1. RbTaTeO6 (Imma), (301) surface: r²SCAN (remark: may be polar) surface energy γ 1.2 J/m²
2. Ni₂RuWRe₂O₁₁F (P1̄, No. 2): r²SCAN bulk modulus K 200 GPa
3. W₃Ir₃C₂ (P6̄m2, No. 187): r²SCAN magnetic moment per atom 0.0 μB/atom
4. Al16Sb19 (R3), (10-11) surface: r2SCAN+rVV10 (remark: perhaps lowered by a distortion) surface energy γ 0.8 J/m²
5. BaSc2TeSe2S (Cmcm): r²SCAN formation enthalpy -2.0 eV per atom
6. Ag₁₆Cd₇TcSi₈Te₈Se₂₄ (Cm, No. 8): r2SCAN+rVV10 shear modulus G 13 GPa, modulus of elasticity in tension 36 GPa
7. MgIn₉ (P2/m, No. 10): r2SCAN+rVV10 (remark: with most of the surface rearranged) ⟨γ⟩_Wulff 0.58 J/m², area fraction of the dominant facet family in the Wulff shape 20 %, Wulff shape flatness 1.09, particle elongation (Gibbs–Wulff construction) 1.17, sphericity of the Wulff shape 0.93, E_f of a 5 nm nanoparticle 0.085 eV per atom
8. SrZr₂CN₂ (R3̄m, No. 166), (101̄4) surface plane: r²SCAN surface energy γ 1.4 J/m²
9. Na3NbO4 (I-43m): r²SCAN density 3.89 g/cc, E_hull (compound itself excluded from the hull) -102 meV atom⁻¹, cohesive energy Ec 5.06 eV per atom [measured: Na3NbO4 (monoclinic, C2/m): density = 3.84 g/cm³]
10. Li₂AlB₂ (Cmmm, No. 65): r²SCAN density 1.77 g/cc, cohesive energy Ec 3.88 eV per atom, DOS at EF 0.238 per eV per atom
11. Ti₂ZnSb₃ (R3m, No. 160): r²SCAN formation enthalpy -0.3 eV per atom
12. AuGe₂ (Cmcm, No. 63): r²SCAN formation enthalpy 0.1 eV per atom
13. KNaGa₂O₄ (I4̄, No. 82), Zn_{Ga} center: derived from HSE06, and from the study of a defect (r2SCAN, against HSE06's band edges, with one trapped carrier's self-interaction removed) energy distance of the dopant acceptor level from the valence or conduction band edge, whichever is closer 2.13 eV
14. Mg₃Ni₃Al₂ (R3̄m, No. 166), (112̄0) surface plane, spin-restricted: r²SCAN surface energy γ 1.6 J/m²
15. Ta₈Au₄N₃ (P2/m, No. 10): r²SCAN mean atomic volume 15 Å3/atom
16. SiS2 (Fdd2): r2SCAN+rVV10 hole effective mass in the lightest direction 4.01 m₀, largest principal effective mass of holes 9.42 m₀, energy separation between the VBM and the opposite-spin valence band edge 0.00 eV, splitting between the top two valence bands at the VBM 0.19 eV